First-principles data

| Compound | System | Method | Remark | Result |
|---|---|---|---|---|
| Si in the symmetric tilt Σ3(111)/[1$\bar{1}$0] GB of fcc Cu | one solute atom per 0.66 nm² | RPBE | only its sign in r2SCAN was checked against measurements | Rice-Wang change in the work of separation per solute atom (negative if embrittling) (solute at its most stable site on either fracture surface) -0.29 eV |
| Cl substituting for Mo at the (103)[010] symmetric tilt grain boundary in C11b MoSi2 | one solute atom per 0.99 nm² | RPBE | not checked against measurements | Rice-Wang change in the work of separation per solute atom (negative if embrittling) (solute left where the cleavage finds it) -5.59 eV |
| TiSi$_{2}$ (Strukturbericht C54), (131) twin boundary, S on Ti site | one solute atom per 0.73 nm², with a the shortest axis and c the longest | RPBE | not checked against measurements | Rice-Wang change in the work of separation per solute atom (negative if embrittling) (solute at its most stable site on either fracture surface) -3.36 eV |
| C solute at the Σ9(221)[1$\bar{1}$0] STGB in fcc Rh | one solute atom per 0.87 nm² | PBEsol | only its sign in r2SCAN was checked against measurements | Rice-Wang change in the work of separation per solute atom (negative if embrittling) (solute at its most stable site on either fracture surface) -0.28 eV |